First-principles data

1. Y2(CN2)3 [C2/m], interstitial Y: r²SCAN with HSE06 band edges unpaired electrons (charge +1) 2
2. monoclinic CaMgAsO4F [C2/c], As vacancy (V_{As}): r²SCAN with HSE06 band edges unpaired electrons (charge +3) 2
3. triclinic TiBa4N4 [P-1], Ba vacancy (V_{Ba}), 2i site at (0.25, 0.73, 0.46): r²SCAN with HSE06 band edges unpaired electrons (charge +2) 2
4. monoclinic ZrF4 [P2_1/c], substitutional Nb impurity at the Zr site (Nb_{Zr}): r²SCAN with HSE06 band edges unpaired electrons (charge -1) 2
5. tetragonal TaYO4 [I4_1/a], Ta vacancy (V_{Ta}): r²SCAN with HSE06 band edges unpaired electrons (charge +3) 2, unpaired electrons (charge -3) 0.00
6. delafossite RhCuO2, interstitial Rh (Rh_{i}): r²SCAN with HSE06 band edges unpaired electrons (charge -1) 0.00
7. gamma-Ca2GeO4, substitutional Al impurity at the Ge site (Al_{Ge}): r²SCAN with HSE06 band edges unpaired electrons (charge +1) 0.00
8. K4ZnAs2 [R-3m], Zn on K's site, site 6c at 0 0 0.38: r²SCAN+rVV10 with HSE06 band edges (remark: further charges may be stable) unpaired electrons (charge +1) 0.00, unpaired electrons (charge 0) 1
9. alpha-W2La2O9, La-on-W antisite defect (La_{W}), 2i site at (0.34, 0.35, 0.8): r²SCAN with HSE06 band edges unpaired electrons (charge -1) 2
10. orthorhombic Te2SO7 [Pmn2_1], substitutional C impurity at the O site (C_{O}), site multiplicity 4, Wyckoff letter b, coordinates 0.24, 0.91, 0.87: r²SCAN+rVV10 with HSE06 band edges (remark: further charges may be stable) unpaired electrons (charge +4) 0.00, unpaired electrons (charge +2) 0.00, unpaired electrons (charge 0) 0.00, unpaired electrons (charge -1) 1, unpaired electrons (charge -2) 0.00
11. tetragonal Sn3Ba4O10 [I4/mmm], Sn vacancy (V_{Sn}), on the 2a site, fractional coordinates 0, 0, 0: r²SCAN with HSE06 band edges unpaired electrons (charge +2) 2
12. Cu2MgTiS4 [I-42m], Al on Mg's site: r²SCAN with HSE06 band edges (remark: further charges may be stable) unpaired electrons (charge -1) 2
13. Cd5OS4 [I-4m2], Cd vacancy, site 4e at 0 0 0.22: r²SCAN with HSE06 band edges (remark: further charges may be stable) unpaired electrons (charge -1) 1
14. monoclinic Ti2Sr5N6 [C2/c], Sr vacancy (V_{Sr}), Wyckoff site 8f, x = 0.04, y = 0.24, z = 0.0: r²SCAN with HSE06 band edges unpaired electrons (charge +1) 1, unpaired electrons (charge 0) 0.00, unpaired electrons (charge -2) 0.00
15. BaTi2O5 [Pnma], Ti vacancy, site 4c at 0.15 0.25 0.59: r²SCAN with HSE06 band edges unpaired electrons (charge +4) 2
16. mazorite (Ba3P2O8), Li interstitial defect (Li_{i}): r²SCAN with HSE06 band edges (remark: further charges may be stable) unpaired electrons (charge +1) 0.00, unpaired electrons (charge 0) 1